{"formula": "aminated monoclinic HfO2(001), with 3.8 bridging NH2 and 3.8 bridging OH per nm²", "case": "reaction O-H* + SiMe3(NMe2) → O-SiMe3* + HNMe2 (SiMe3(NMe2) = (dimethylamino)trimethylsilane), 1.06 nm² cell", "xc": "HSE06-D3(BJ)//r²SCAN+rVV10", "remark": "r2SCAN+rVV10 missed its lab check on barriers; a lower path may exist; the slab has a lower form", "Ea from the adsorbed state [eV]": 2.20, "transition-state energy relative to the separated reactants [eV]": 1.34}
{"formula": "otherwise H-covered Si(111)", "case": "reaction SiH3CH3(g) → SiH3* + CH3* (dissociative adsorption) at two neighbouring top atoms (bare Si and bare Si), 1.15 nm² cell", "xc": "r²SCAN+rVV10", "remark": "this method missed its lab check on barriers", "activation barrier from the adsorbed state [eV]": 0.95, "transition-state energy relative to the separated reactants [eV]": 0.66, "ΔE‡_rev [eV]": 3.20, "energetic span of the reaction path (largest rise from any state to a later one) [eV]": 0.95}
{"formula": "hydroxylated monoclinic ZrO2(-111), with 4.5 bridging OH per nm²", "case": "reaction O-H* + Mo(MeCp)(CO)2(NO) → O-Mo(CO)2(NO)* + MeCpH (Mo(MeCp)(CO)2(NO) = dicarbonyl(methylcyclopentadienyl)(nitrosyl)molybdenum), 1.33 nm² cell", "xc": "optB88-vdW//r²SCAN+rVV10", "remark": "r2SCAN+rVV10 missed its lab check on barriers", "Ea from the adsorbed state [eV]": 0.98, "transition-state energy relative to the separated reactants [eV]": -0.10}
{"formula": "bare tetragonal SrTiO3(001), TiO2-ended", "case": "etch step *TiF + HF(g) → *TiF-F + H (on 1 O) (HF splitting its H-F bond; once the site has reacted with 1 HF), 1.21 nm² cell", "xc": "rev-vdW-DF2//r²SCAN+rVV10", "remark": "not checked against measurements; a barrierless path may exist; a higher saddle may lie on the way; a lower path may exist; a surface atom is also pulled from its site", "intrinsic activation energy (relative to the adsorbed reactant) [eV]": 0.96, "transition-state energy relative to the separated reactants [eV]": 0.09, "activation barrier in the reverse direction [eV]": 0.84}
{"formula": "bare TiSi2 (C54) (001)", "case": "reaction Ru(acac)2(CO)2 → Ru(acac)(CO)2* + acac* (with further changes of bonds; Ru(acac)2(CO)2 = bis(acetylacetonato)dicarbonylruthenium), lateral cell area: 1.57 nm²", "xc": "r²SCAN+rVV10", "remark": "this method missed its lab check on barriers; a higher saddle may lie on the way; a lower, reacted state exists; crowded by its periodic images; includes a rearrangement of the surface; other bonds change too; the adsorbed molecule has a nearly broken bond; the slab has a lower form", "Ea from the adsorbed state [eV]": 1.24}
{"formula": "bixbyite-structured Y2O3 (111) surface without adsorbates", "case": "etch step HBr(g) → Br (on 3 Y) + H (on 1 O) (HBr splitting its H-Br bond, starting over Y and O), periodic slab with a lateral area of 1.94 nm²", "xc": "r²SCAN+rVV10", "remark": "not checked against measurements; no saddle was found", "activation barrier with respect to the path's initial configuration [eV]": 0.00}
{"formula": "amorphous SiO2 surface with an OH density of 4.1 nm⁻²", "case": "reaction O-H* + SiMe3(NMe2) → O-SiMe2(NMe2)* + CH4 (first ligand exchange), 1.45 nm² slab cell", "xc": "r²SCAN+rVV10", "remark": "this method missed its lab check on barriers; a higher saddle may lie on the way; a lower path may exist; one patch of a glass that a learned potential made", "activation barrier from the adsorbed state [eV]": 1.85, "transition-state energy relative to the separated reactants [eV]": 0.76, "activation energy of the reverse reaction starting from the adsorbed products [eV]": 2.80, "energetic span of the reaction path, desorption included (largest rise from any state to a later one) [eV]": 1.85}
{"formula": "bare alpha-MoO3(010)", "case": "ligand transfer O* + NbCl5 → O-NbCl4* + Cl*, which hands Cl to a top Mo atom (originally bonded to 6 O), lateral cell area of 1.29 nm²", "xc": "r²SCAN+rVV10", "remark": "not checked against measurements; no saddle was found; the slab may be too thin", "intrinsic activation energy (relative to the adsorbed reactant) [eV]": 1.27, "effective barrier, defined as the largest rise from any state to a later state [eV]": 1.27}